Simulation summary

At the PET-OMAD-S (machine-learned potential) level, PdTeSe (P3m1, no. 156) shows a mean atomic volume of 21.3 Å3/atom.

According to DFT-LDA, AlIn (P4/mmm) has a mean atomic volume of 20.6 Å3/atom.

According to MACE-MPA-0 (machine-learned potential), Ga₂NAs (R3m, no. 160) has a mean atomic volume of 17.3 Å3/atom.

According to DFT (PBE), Zn₂SiGeP₄ (I-4, no. 82) has a mean atomic volume of 20.2 Å3/atom.

According to SevenNet-l3i5 (machine-learned potential), VAu4 (I4/m) has a mean atomic volume of 17.4 Å3/atom.

At the DFT (PBEsol) level, Cd₄Mg₃ZnTe₈ (I-4m2, no. 119) shows a mean atomic volume of 32.8 Å3/atom.

According to SevenNet-l3i5 (machine-learned potential), ScInGa₂O₆ (P-3m1, no. 164) has a mean atomic volume of 11.6 Å3/atom.

According to DFT (PBEsol), Pb₂Si₄C₃Ge₃ (Cm, no. 8) has a mean atomic volume of 16.6 Å3/atom.